Simulation summary

| Crystal | Symmetry | Functional | Volume at 300 K with vibrations by r2SCAN+U [Å³ per atom] |
|---|---|---|---|
| Ni3MnO4 | Cmmm | r²SCAN+U, at 300 K with vibrations | 9.69 |